tetragonal Rh₄YCaGe₄ [P4/mmm], Sc atom occupying an Y lattice site (Sc_Y), 1-in-4 replacement by DFT-PBEsol → mean density of states in a window of roughly ±0.4 eV centred on E_F 0.429 states/eV per atom